Benchmark for CrRh2Te4 (C2/m)

Resistivity at 300 K
- calculated, GGA-PBEsol: 85 μΩ cm
- lab: 1000 μΩ cm (Cr3S4 type, 298 K)